r²SCAN+rVV10 run on rhombohedral VSe in R-3m, No. 166 finished: ΔEf = -0.95 eV per atom
r²SCAN+U run on tetragonal FeVSiO5 in P4122, No. 91 (remark: the magnetic order is undecided) finished: net spin moment = 0.00 μ_B/atom
r²SCAN+rVV10 run on Ti2Au5As2 in Cm finished: average volume per atom = 17.6 A^3/atom
r²SCAN+rVV10 run on trigonal Zn2InCrS5 in P3m1, No. 156 finished: D_calc = 4.27 g/cm^3, ΔE vs. competing phases = 53 meV per atom, cohesion energy = 3.70 eV per atom